formula & symmetry & method & calculated band gap [eV] \\
\hline
Cs12Ir3VF28 & Immm & hybrid DFT (HSE06) & 2.18 \\